Simulation summary

Crystal & System & Functional & Remark & log10 of the relative uptake rate on Ru(0001) versus SiOCH at 150 °C & log10 of the relative uptake rate on Ru(0001) versus SiOCH at 250 °C & log10 of the relative uptake rate on Ru(0001) versus SiOCH at 350 °C \\
\hline
bare Ru(0001) vs. methylated amorphous SiO$_{2}$ standing in for SiOCH, σ(Si-CH$_{3}$) = 2.8 nm⁻², σ(OH) = 1.4 nm⁻² & initial uptake of bis(2,4-dimethylpentadienyl)ruthenium after the inhibitor acetic acid (100 Pa; a full layer wherever it stays), partial pressure of the precursor: 10 Pa & transition-state theory on r2SCAN+rVV10 (no better than guessing on published processes) & this method missed its lab check on sticking probabilities; first steps on ideal surfaces, not a film's selectivity; one patch of a glass that a learned potential made; the slab may have a lower form; this approach missed its lab check on selectivity; uptake on Ru(0001) is rough; uptake on SiOCH is rough & -22.1 & -18.3 & -15.7 \\